Simulation summary

MnFeCo2Pd6 (P21/m), on the lattice of MnFeCo2Ni6 / PBEsol / density of states within about 0.4 eV of the Fermi level: 1.069 states/eV per atom / spin polarisation near the Fermi level: -4.69 % / largest spin moment on one atom: 2.617 μB
Fe2Rh8Zn2SnPb3 (I4/mmm), -1.6% uniaxial strain along [001] / PBEsol / density of states within about 0.4 eV of the Fermi level: 0.734 states/eV per atom / spin polarisation near the Fermi level: -57.27 % / largest spin moment on one atom: 3.172 μB / energy relative to the unstrained cell: 1.353 meV/atom / uniaxial stress, positive in tension: -1.467 GPa
VMo3B4 (Pm, monoclinic) / LDA / density of states within about 0.4 eV of the Fermi level: 0.515 states/eV per atom
Mn4HgO5 (I4/m, tetragonal), no spin / rSCAN / density of states within about 0.4 eV of the Fermi level: 1.250 states/eV per atom
Sc3CoRh2Pt6 (C2/m, monoclinic), -1.2% biaxial strain in the (001) plane / BEEF-vdW / density of states within about 0.4 eV of the Fermi level: 0.835 states/eV per atom / spin polarisation near the Fermi level: -16.98 % / largest spin moment on one atom: 1.620 μB
Ba6NiCu (P-31c, trigonal) / PBEsol+SOC / density of states within about 0.4 eV of the Fermi level: 0.980 states/eV per atom
CoRu6Cu5 (Immm, orthorhombic) / r²SCAN / density of states within about 0.4 eV of the Fermi level: 1.177 states/eV per atom
UNi2Si2 (I4/mmm) / PBEsol / density of states within about 0.4 eV of the Fermi level: 1.502 states/eV per atom / largest spin moment on one atom: 1.562 μB
Ba2Mo3O8 (C2/m, monoclinic) / optB88-vdW / density of states within about 0.4 eV of the Fermi level: 0.425 states/eV per atom / spin polarisation near the Fermi level: 42.11 % / largest spin moment on one atom: 1.993 μB
MoReS2Te2 (Cm, monoclinic), +1.2% shear strain between [001] and [010] / HSE06+D3(BJ) / density of states within about 0.4 eV of the Fermi level: 0.160 states/eV per atom
ordered Ti1.5Zr0.5BiP (P-6m2, hexagonal), at 10 GPa / r²SCAN / density of states within about 0.4 eV of the Fermi level: 0.432 states/eV per atom
NbMoCo (Cm), Cm order / r²SCAN / density of states within about 0.4 eV of the Fermi level: 0.965 states/eV per atom
W5Si3 (I4/mcm), at 6 GPa / PBEsol / density of states within about 0.4 eV of the Fermi level: 0.549 states/eV per atom
Pb5Ge4Si7 (Pm, monoclinic), on the lattice of Sn5Ge4Si7 / PBEsol / density of states within about 0.4 eV of the Fermi level: 0.292 states/eV per atom
Ba3CrN3 (Cmcm, orthorhombic) / r²SCAN / density of states within about 0.4 eV of the Fermi level: 0.487 states/eV per atom
Ta3MnO8 (Cm, monoclinic) / HSE06 (remark: not the ground state) / density of states within about 0.4 eV of the Fermi level: 0.129 states/eV per atom / spin polarisation near the Fermi level: -0.48 % / largest spin moment on one atom: 4.230 μB
AsTe (C2/c, monoclinic), at 3 GPa / rev-vdW-DF2 / density of states within about 0.4 eV of the Fermi level: 0.338 states/eV per atom
B7N3As2Sb2 (R3m, rhombohedral) / PBEsol / density of states within about 0.4 eV of the Fermi level: 0.141 states/eV per atom
CaAgF4 (I4/mcm, tetragonal) / OFR2 / density of states within about 0.4 eV of the Fermi level: 0.441 states/eV per atom
Nb2MoWSe8 (Pm), +1% biaxial strain in the (001) plane / rev-vdW-DF2 / density of states within about 0.4 eV of the Fermi level: 0.424 states/eV per atom / energy relative to the unstrained cell: 2.266 meV/atom / mean in-plane stress, positive in tension: 1.909 GPa
Ba2MnZn2As2O2 (I4/mmm, tetragonal), spins alternating (001) planes / WC / density of states within about 0.4 eV of the Fermi level: 0.269 states/eV per atom / largest spin moment on one atom: 4.147 μB
CdIn3Ir4Rh4Al4 (P-43m, cubic) / SCAN / density of states within about 0.4 eV of the Fermi level: 0.327 states/eV per atom
CrNbCN (P4/mmm, tetragonal) / PBEsol / density of states within about 0.4 eV of the Fermi level: 0.391 states/eV per atom / largest spin moment on one atom: 2.314 μB
Mn2Pt3Ni3 (P1, triclinic) / PBEsol / density of states within about 0.4 eV of the Fermi level: 1.172 states/eV per atom / largest spin moment on one atom: 2.946 μB
C4H12AuN2O6 (C2/c), on the lattice of C4H12CuN2O6 / AM05+SOC / density of states within about 0.4 eV of the Fermi level: 0.111 states/eV per atom
SrCu2O3 (Pmmn), at 5 GPa / OFR2 / density of states within about 0.4 eV of the Fermi level: 0.295 states/eV per atom
Ir4Rh4Zn4Al3Ge (P-42m, tetragonal) / LDA / density of states within about 0.4 eV of the Fermi level: 0.241 states/eV per atom
TaGeNi12Ga2 (I4/mmm) / r²SCAN / density of states within about 0.4 eV of the Fermi level: 0.727 states/eV per atom
CrBiTe2 (R-3m, rhombohedral) / LDA / density of states within about 0.4 eV of the Fermi level: 0.424 states/eV per atom / largest spin moment on one atom: 3.336 μB
NbW5Mo2 (P4_2/mmc, tetragonal) / MS-B86bl / density of states within about 0.4 eV of the Fermi level: 0.456 states/eV per atom
Ga3B3As4Sb2 (P3m1), on the lattice of Al3B3As4Sb2 / r²SCAN / density of states within about 0.4 eV of the Fermi level: 0.105 states/eV per atom
Ba4CuPdSi6 (Fmm2, orthorhombic) / r²SCAN / density of states within about 0.4 eV of the Fermi level: 0.438 states/eV per atom / shear modulus (Hill average): 35.51 GPa / Young's modulus (Hill average): 89.00 GPa / Poisson's ratio (Hill average): 0.253 / longitudinal speed of sound in a polycrystal: 4.724 km/s / transverse speed of sound in a polycrystal: 2.716 km/s